Simulation summary

| crystal | space group | functional | remark | result |
|---|---|---|---|---|
| ScCu3O6 | Cmmm | SevenNet-0 (machine-learned potential) | - | VRH shear modulus G 28.49 GPa; polycrystalline Young's modulus (Hill) 80.97 GPa; ν (Hill average) 0.421; longitudinal sound speed in the polycrystalline material 6.298 km s⁻¹; v_t (polycrystal) 2.325 km s⁻¹; elastic Debye temperature θ_D 359.5 K |
| NaLi2IrH6 | P-3m1 | SevenNet-0 (machine-learned potential) | - | volume per atom 11.9 Å3/atom |
| Ag2CuPS4 | Aem2 | HSE | - | volume per atom 20.3 Å3/atom |
| Cd3Be2S5 | Imm2 | PBEsol+D3(BJ) | doubtful: it includes the strain energy of another functional's geometry | formation energy from the elements -0.81 eV/atom |